Computed values

formula	space group	case	theory	ionization potential [eV]
strontium bismuth oxide (Sr4Bi2O)	I4mm, #107	(100) slab, 9.9 Å slab	PBEsol	2.73
stibnite Sb2S3	-	sheet, layer count 1	r²SCAN+D3(BJ)	5.62